Computed values

Ga₂AlAsSe₃ (space group No. 8), temperature: 300 | HSE06 hybrid DFT | lattice thermal conductivity along c at 300 K by the Boltzmann equation in HSE06: 6.39 W/(m K)
K4U5O15(TeO3)2 (space group P-1) | r2SCAN's bands fitted to HSE06's (with spin-orbit coupling) | band gap of the bands used, in HSE06 with spin-orbit coupling: 3.33 eV
AgCu₂PSe₄ (space group No. 121) | HSE06 hybrid DFT | formation energy: -0.26 eV per atom
τ-Co₂₃B₆ | r2SCAN meta-GGA | bulk modulus: 232 GPa
CaAcHg2 (space group Fm-3m) | r2SCAN+rVV10 | magnetic moment: 0.00 μB per atom
L10 CrPt | r2SCAN meta-GGA | magnetic moment: 0.00 μB per atom
Na₄WO₅ (space group No. 2) | DD-RSH-CAM with spin-orbit coupling | computed band gap: 6.98 eV
YMoO₃ (space group No. 62) | r2SCAN+U, with HSE06's ε∞ | highest vibration at Γ, with the longitudinal shift: 688 cm⁻¹ | static birefringence: 0.897